monoclinic ZrO2 of space group P21/c doped with Al at a 3.12% cation-site fraction and F at a 1.56% anion-site fraction, stress-free, one quasi-random Zr31AlO63F cell
functional: r2SCAN+rVV10
effective coordination number of Al: 5.4
mean bond length of Al: 1.936 Å
effective coordination number of Zr: 6.7
mean bond length of Zr: 2.138 Å
effective coordination number of O: 3.4
mean bond length of O: 2.131 Å

Ir(111) (clean surface), C atom (bonded to H and 2 C, and to Ir of the surface) of intact adsorbed (1,3-cyclohexadiene)(methylcyclopentadienyl)iridium, coverage 0.98 per nm²
functional: r2SCAN on r2SCAN+rVV10 geometries
remark: partly dissociated, with a bond stretched by over 18%
Bader charge of C (ground state): -0.08 e
Bader charge of C (with the core hole, counting its charge): -1.05 e
adsorbate's gain of Bader electrons with the core hole (which overstates the charge transfer): 0.91

gaseous NHBr, name: bromohydridonitrogen
functional: ωB97X-D3(BJ)
Hirshfeld charge on the N atom: -0.18 e
Hirshfeld charge on the H atom: 0.12 e
Hirshfeld charge on the Br atom: 0.06 e
Hirshfeld spin population on the N atom: 0.77
Hirshfeld spin population on the H atom: 0.03
Hirshfeld spin population on the Br atom: 0.20

an isolated pair of neutral Be and Hf atoms, lowest electronic state found, classical scattering by the repulsive part of the potential, Hf striking Be at rest, by laboratory energy
functional: scalar-relativistic r2SCAN
remark: not checked against measurements
nuclear stopping cross section (at 2081 eV): 447 eV Å²
nuclear stopping cross section (at 6242 eV): 748 eV Å²
nuclear stopping cross section (at 20805 eV): 1160 eV Å²
nuclear stopping cross section (at 62416 eV): 1540 eV Å²

the reaction SiCl2OH* → SiClOH* + Cl* on Si-terminated tetragonal MoSi2(112)
functional: RPBE//rev-vdW-DF2
remark: not checked against measurements
reaction energy (each species adsorbed separately): -0.43 eV

bare W(110) slab, H2O adsorbed on a full inhibitor layer of ethanol (bound by EtOH → C2H5O* + ½ H2; 6.7 per nm²), 1.48 nm² cell
functional: r2SCAN+rVV10
remark: includes a rearrangement of the surface
change in the cell's dipole moment on adsorption (positive if its positive end points outward): 0.03 e Å
change in work function on adsorption: -0.04 eV
zero-point correction to the adsorption energy: 0.07 eV
harmonic entropy of adsorption (250 °C, 1 bar): -164 J/(mol K)

AlMe3 adsorbed on hydroxylated α-Al2O3(0001), with 5.1 terminal OH and 5.1 bridging OH per nm², coverage 0.73 per nm², intact
functional: ωB97M-V//r2SCAN+rVV10
remark: not checked against measurements; counts from the monomer, though the vapour can be largely dimers
adsorption energy (negative if bound): -1.41 eV

amorphous In-Ga-Zn oxide (In:Ga:Zn = 10:1:1), In atom (neighbours O at 2.04, 2.11, 2.14, 2.19 and 2.19 Å; nearest metal In at 3.11 Å; 2.82 Å from the defect) at interstitial H (charge 0; as H on metal; nearest metals Zn at 1.7 Å, In at 2.2 Å, In at 2.8 Å, In at 3.0 Å and Ga at 3.2 Å)
functional: LAK on r2SCAN geometries
remark: a learned potential made the glass; the structure isn't a minimum in HSE06; the isotropic part lacks core polarization; this form is never the stable one in HSE06
isotropic ¹¹⁵In hyperfine coupling: -43.0 MHz
principal ¹¹⁵In hyperfine value (smallest in size): -41.7 MHz
principal ¹¹⁵In hyperfine value (middle in size): -42.7 MHz
principal ¹¹⁵In hyperfine value (largest in size): -44.6 MHz

aqueous [Sn(OH)3]⁻ ion, trigonal pyramidal, singlet
functional: B3LYP-D4/C-PCM with no outer waters
highest harmonic wavenumber: 3794 cm-1

gas-phase ion-pair formation e⁻ + Ti(OEt) → Ti⁺ + OEt⁻ + e⁻
functional: B2GP-PLYP-D3(BJ)//ωB97X-D3(BJ)
remark: not checked against measurements; a ground state's spin is unsure
thermochemical threshold energy at 0 K: 9.04 eV

orthorhombic SiTi (space group Pnma), interstitial oxygen, another low site, O next to 4 Ti and 2 Si, 1.91 Å from the nearest ideal Ti site
functional: PBEsol on rescaled r2SCAN geometries
remark: not checked against measurements
relative energy (above r2SCAN's most stable site, which has O next to 1 Si and 3 Ti; without zero-point energy): -0.05 eV

2H-MoS2 (space group P63/mmc) doped with 2.3×10²¹ cm⁻³ vanadium occupying 12.5% of the molybdenum sites, bulk layered crystal, periodic array of neutral dopants, at the undoped r2SCAN+rVV10 lattice, no spin-orbit coupling
functional: LAK on r2SCAN+rVV10 geometries
remark: not checked against measurements
Fermi level below the valence band edge (undoped host with as many holes in jellium): 0.716 eV

CH3CHNCH3 adsorbed on Si-terminated IrSi(011) (axes b < a < c)
functional: rev-vdW-DF2
shortest bond from adsorbate N to surface Si: 1.90 Å
C-C bond length within the adsorbate: 1.48 Å
longest C-N bond length within the adsorbate: 1.47 Å

cubic Ta (space group Im-3m), unsupported (110) film with a thickness of 0.47 nm, made, 2 atomic layers, 300 K, current along [1-1-1]
functional: DFT (r2SCAN)
remark: not checked against measurements
ballistic conductance per width: 10.5 G₀/nm
ballistic conductance per cross-sectional area: 1.73 ×10¹⁵ S/m²
ratio to the bulk's ballistic conductance per area: 1.02
ratio to the bulk's conductivity (at the same constant relaxation time): 0.876

a-SiO_x with x = 1.5 (simulation cell: Si44O66), reaction Si-Si + H2O → Si-OH + H-Si of one molecule with one Si-Si bond, at one 2.33 Å bond picked as typical, with the attacked Si bonded to 3 O and 1 Si, and the leaving Si to 1 O and 3 Si at angles of 104°, 108° and 114° to the bond
functional: r2SCAN+rVV10
remark: barely checked against measurements; the glass is a bond-switching model; other bonds change too; probably about 0.2 eV too low, to judge by coupled cluster on molecules; the highest of 2 saddles
transition-state energy (relative to the free gas and the empty glass): 1.93 eV
activation barrier (from the molecule's lowest state beside the bond): 2.41 eV

a-InGaZnO4, In atom (bonded to 5 O at 2.08 to 2.31 Å), defect-free, quenched sample 7
functional: HSE06 on r2SCAN geometries
remark: such values missed their lab check, which had only other elements; a learned potential made the glass
quadrupole coupling C_Q of ¹¹⁵In: 179 MHz